Computed values

| Crystal | Space group | System | Method | Theoretical E_gap [eV] |
|---|---|---|---|---|
| monoclinic RuPSe | P21/c, monoclinic | (001) plane strained biaxially by +1.5% | MN12-SX | 1.00 |